Calculated properties

isolated neutral N–Ge diatomic system, lowest electronic state found, relative to the separate atoms
functional: scalar-relativistic ωB97M-V
remark: not checked against measurements
potential energy of interaction with the atoms 0.125 Å apart: 10634.2 eV
potential energy of interaction with the atoms 0.15 Å apart: 7655.4 eV
potential energy of interaction with the atoms 0.2 Å apart: 4349.5 eV
potential energy of interaction with the atoms 0.25 Å apart: 2733.6 eV
potential energy of interaction with the atoms 0.3 Å apart: 1853.9 eV
potential energy of interaction with the atoms 0.35 Å apart: 1284.5 eV